With DFT-PBEsol, we obtain for Li2SnPb3Cl10 [P1, triclinic] (remark: doubtful: the cell and its end members may not have kept one structure) an energy of mixing from LiSn2Cl5 and LiPb2Cl5 in the P1 structure of 0.634 meV/atom.